Computed values

Formula; Case; Theory; Average Ti–O(carboxyl) bond length [Å]; Average Ti–O(oxo) bond length [Å]; Average titanium–water bond length [Å]; Number of H-bonds donated to outer-shell waters; Number of hydrogen bonds accepted from outer-sphere water molecules
[TiO(C2H3O2)2(H2O)2](aq); "pentagonal bipyramidal, singlet, ligand bound by 4 carboxyl O; ligand, in any protonation state: acetate"; B3LYP-D4/C-PCM with 12 explicit outer waters; 2.158; 1.658; 2.164; 4; 6